Ac4N2Te3 in C2/m
functional: PBEsol
minimum optical phonon frequency ω_min at the Γ point (imaginary modes negative): 51.97 1/cm

tetragonal Pt4Pd3Si in No. 139
functional: PBEsol
near-Fermi-level density of states (DOS, window half-width ≈ 0.2 eV): 1.000 states/eV per atom

monoclinic AuAsO2 in No. 11, (001) plane strained biaxially by +0.8%
functional: PBEsol
E_strain: 0.366 meV/atom
⟨σ_∥⟩ (tension positive): 0.472 GPa

rhombohedral Nb2AuC in No. 166, (10-10) plane strained biaxially by +1.5%
functional: r2SCAN
a-axis lattice constant: 3.148 Å
c-axis lattice parameter: 21.10 Å
crystal density: 10.72 g/cm^3
mean NN distance: 2.365 Å
shortest bond length from Nb to its first coordination sphere: 2.167 Å
maximum distance from Nb to its first-shell neighbors: 2.191 Å

monoclinic SrMg2In3Pd2 in No. 8
functional: r2SCAN
calculated electronic band gap: 0.00 eV

Zn5S2SeTe2 in I-4m2
functional: PET-OMat-S+D3(BJ) (machine-learned potential)
remark: without LO-TO splitting
highest-frequency Γ mode without LO–TO splitting: 301 1/cm

monoclinic Cd3Zn3Te5Se in No. 8, keeping the Pb3Zn3Te5Se lattice
functional: r2SCAN+rVV10
remark: without LO-TO splitting
highest-frequency Γ mode without LO–TO splitting: 253 1/cm

tetragonal SrPdP in No. 109
functional: SG4
bulk modulus B_0: 86 GPa

Cs2KMoI6 in Fm-3m
functional: HSE06
calculated electronic band gap: 2.89 eV

tetragonal AuGaTe2 in No. 122
functional: AM05
formation energy: -0.11 eV/atom

orthorhombic BaSrMg4In2Ga2 in No. 38
functional: PET-MAD-S 1.6 (machine-learned potential)
atomic volume: 27.0 Å³/atom

tetragonal BeCaSnSiP4 in No. 82
functional: HISS
calculated electronic band gap: 2.12 eV

tetragonal LiCd2GaO4 in No. 121, keeping the LiZn2GaO4 lattice
functional: PBEsol
calculated smallest direct gap: 0.986 eV

cubic W2ZnO4 in No. 227
functional: PET-MAD-S 1.6 (machine-learned potential)
remark: without LO-TO splitting
highest-frequency Γ mode without LO–TO splitting: 713 1/cm

orthorhombic TiAgB in No. 63, (100) plane strained biaxially by -2.4%
functional: r2SCAN
remark: without LO-TO splitting
highest-frequency Γ mode without LO–TO splitting: 925 1/cm

rhombohedral MgHf2C in No. 160
functional: SCAN
near-Fermi-level density of states (DOS, window half-width ≈ 0.2 eV): 0.570 states/eV per atom
average electron speed at the Fermi level: 3.527 10⁵ m/s
ΔE (vs. P63/mmc phase): 7.80 meV/atom